First-principles data

With HSE06, we obtain for NaCrSe2 (R3m) a theoretical widest DOS gap near the Fermi level EF of 1.331 eV, a theoretical E_LUMO − E_HOMO of 1.331 eV and a largest atomic spin magnetic moment of 3.176 Bohr magnetons. Experiment gives NaCrSe2 (R-3m) an ordered moment of 2.36 μB (for Cr, powder neutron diffraction).